1. amorphous InGaZnO4, O atom (bonded to 1 In, 1 Ga and 1 Zn; 2.93 Å from the defect) at an O vacancy (charge +2; the missing O was bonded to 1 In, 2 Ga and 1 Zn; nearest metals Ga at 2.2 Å, Ga at 2.2 Å, In at 2.3 Å, Zn at 2.7 Å and In at 3.3 Å): HSE06 on r2SCAN geometries (remark: such values missed their lab check; a learned potential made the glass) electric quadrupole coupling constant C_Q of the O-17 nucleus 4.14 MHz
2. m-phase Hf0.5Zr0.5O2 with P21/c symmetry, Hf16Zr16O64 SQS supercell, one configuration, matched to the polar phase's (001) plane at +1% biaxial strain, own lowest-energy orientation: HSE06 on r2SCAN+rVV10 geometries (remark: not checked against measurements) energy referenced to the polar Pca21 film -58.8 meV per formula unit